r2SCAN meta-GGA gives the 36 Zn atoms in amorphous In-Ga-Zn oxide (In:Ga:Zn = 5:1:6) (defect-free, quenched sample 4) (remark: not checked against measurements; a learned potential made the glass) an average initial-state chemical shift in Zn 1s binding energy for the 28 sites that are 4-fold coordinated by oxygen, referenced to the mean over all zinc sites of 0.00 eV and an average initial-state chemical shift in Zn 1s binding energy for the 8 sites that are 5-fold coordinated by oxygen, referenced to the mean over all zinc sites of -0.01 eV.
r2SCAN meta-GGA predicts that the 24 Zn atoms in amorphous InGaZnO4 of low density (5.53 g/cm³) (defect-free, quenched sample 3) (remark: not checked against measurements; a learned potential made the glass) has an average initial-state chemical shift in Zn 1s binding energy for the 3 sites that are 3-fold coordinated by oxygen, referenced to the mean over all zinc sites of 0.45 eV, an average initial-state chemical shift in Zn 1s binding energy for the 17 sites that are 4-fold coordinated by oxygen, referenced to the mean over all zinc sites of -0.09 eV and an average initial-state chemical shift in Zn 1s binding energy for the 4 sites that are 5-fold coordinated by oxygen, referenced to the mean over all zinc sites of 0.04 eV.
r2SCAN meta-GGA gives the 12 Zn atoms in amorphous indium gallium zinc oxide with an atomic ratio of In:Ga:Zn = 1:4:1 (defect-free, quenched sample 2) (remark: not checked against measurements; a learned potential made the glass) an average initial-state chemical shift in Zn 1s binding energy for the 7 sites that are 4-fold coordinated by oxygen, referenced to the mean over all zinc sites of 0.04 eV and an average initial-state chemical shift in Zn 1s binding energy for the 5 sites that are 5-fold coordinated by oxygen, referenced to the mean over all zinc sites of -0.05 eV.
r2SCAN meta-GGA gives the 24 Zn atoms in amorphous indium gallium zinc oxide with an atomic ratio of In:Ga:Zn = 1:3:2 (defect-free, quenched sample 4) (remark: not checked against measurements; a learned potential made the glass) an average initial-state chemical shift in Zn 1s binding energy for the 20 sites that are 4-fold coordinated by oxygen, referenced to the mean over all zinc sites of 0.02 eV and an average initial-state chemical shift in Zn 1s binding energy for the 4 sites that are 5-fold coordinated by oxygen, referenced to the mean over all zinc sites of -0.08 eV.
r2SCAN meta-GGA gives the 18 Zn atoms in amorphous indium gallium zinc oxide with an atomic ratio of In:Ga:Zn = 2:1:1 (defect-free, quenched sample 4) (remark: not checked against measurements; a learned potential made the glass) an average initial-state chemical shift in Zn 1s binding energy for the 12 sites that are 4-fold coordinated by oxygen, referenced to the mean over all zinc sites of 0.00 eV and an average initial-state chemical shift in Zn 1s binding energy for the 6 sites that are 5-fold coordinated by oxygen, referenced to the mean over all zinc sites of 0.00 eV.
r2SCAN meta-GGA predicts that the 14 Zn atoms in amorphous indium gallium zinc oxide with an atomic ratio of In:Ga:Zn = 3:1:1 (defect-free, quenched sample 1) (remark: not checked against measurements; a learned potential made the glass) has an average initial-state chemical shift in Zn 1s binding energy for the 10 sites that are 4-fold coordinated by oxygen, referenced to the mean over all zinc sites of -0.02 eV and an average initial-state chemical shift in Zn 1s binding energy for the 3 sites that are 5-fold coordinated by oxygen, referenced to the mean over all zinc sites of -0.06 eV.
r2SCAN meta-GGA gives the 24 Zn atoms in amorphous indium gallium zinc oxide with an atomic ratio of In:Ga:Zn = 3:1:2 (defect-free, quenched sample 4) (remark: not checked against measurements; a learned potential made the glass) an average initial-state chemical shift in Zn 1s binding energy for the 18 sites that are 4-fold coordinated by oxygen, referenced to the mean over all zinc sites of 0.10 eV and an average initial-state chemical shift in Zn 1s binding energy for the 6 sites that are 5-fold coordinated by oxygen, referenced to the mean over all zinc sites of -0.29 eV.
r2SCAN meta-GGA gives the 18 Zn atoms in amorphous indium gallium zinc oxide with an atomic ratio of In:Ga:Zn = 1:2:1 (defect-free, quenched sample 3) (remark: not checked against measurements; a learned potential made the glass) an average initial-state chemical shift in Zn 1s binding energy for the 11 sites that are 4-fold coordinated by oxygen, referenced to the mean over all zinc sites of 0.00 eV and an average initial-state chemical shift in Zn 1s binding energy for the 6 sites that are 5-fold coordinated by oxygen, referenced to the mean over all zinc sites of -0.13 eV.
r2SCAN meta-GGA predicts that the 12 Zn atoms in amorphous indium gallium zinc oxide with an atomic ratio of In:Ga:Zn = 4:1:1 (defect-free, quenched sample 1) (remark: not checked against measurements; a learned potential made the glass) has an average initial-state chemical shift in Zn 1s binding energy for the 9 sites that are 4-fold coordinated by oxygen, referenced to the mean over all zinc sites of 0.01 eV.
r2SCAN meta-GGA predicts that the 48 Zn atoms in amorphous indium gallium zinc oxide with an atomic ratio of In:Ga:Zn = 1:1:4 (defect-free, quenched sample 4) (remark: not checked against measurements; a learned potential made the glass) has an average initial-state chemical shift in Zn 1s binding energy for the 42 sites that are 4-fold coordinated by oxygen, referenced to the mean over all zinc sites of 0.00 eV and an average initial-state chemical shift in Zn 1s binding energy for the 6 sites that are 5-fold coordinated by oxygen, referenced to the mean over all zinc sites of 0.02 eV.
r2SCAN meta-GGA predicts that the 24 Zn atoms in amorphous indium gallium zinc oxide with an atomic ratio of In:Ga:Zn = 5:1:3 (defect-free, quenched sample 1) (remark: not checked against measurements; a learned potential made the glass) has an average initial-state chemical shift in Zn 1s binding energy for the 17 sites that are 4-fold coordinated by oxygen, referenced to the mean over all zinc sites of 0.00 eV and an average initial-state chemical shift in Zn 1s binding energy for the 5 sites that are 5-fold coordinated by oxygen, referenced to the mean over all zinc sites of -0.11 eV.